Calculated properties

amorphous InGaZnO4 of low density (4.75 g/cm³), O atom (bonded to 1 In, 1 Ga and 1 Zn at 1.82 to 2.07 Å) (the lower in coupling of 2 such), defect-free, quenched sample 6
functional: r²SCAN
remark: such values missed their lab check; a learned potential made the glass
¹⁷O quadrupole coupling C_Q (eQV_zz/h): 4.60 MHz
η_Q: 0.46